Simulation summary

Compound	System	Functional	Remark	Average tail tilt angle from the surface normal [deg]
pristine (10-10) face of GaN	ordered monolayer of the amine C6H7N (R-NH2 → RNH2*, R = phenyl), packing density 4.06 molecules/nm², 2 per supercell	rev-vdW-DF2	this kind of calculation missed its lab check; such tilts were far too large; protons moved, so the layer isn't quite the equation's product	46.5
bare rutile TiO2(110)	ordered monolayer of the amine C6H7N (R-NH2 → RNH2*, R = phenyl), 3.49 molecules per nm², 2 per cell	rev-vdW-DF2	this kind of calculation missed its lab check; sensitive to the slab's thickness; such tilts were far too large	42.5
bare (010) facet of the β polymorph of Ga2O3	ordered monolayer of the amine C4H11N (R-NH2 → RNH2*, R = butyl), packing density 4.37 molecules/nm², 3 per supercell	rev-vdW-DF2	this kind of calculation missed its lab check; such tilts were far too large; includes a rearrangement of the surface	51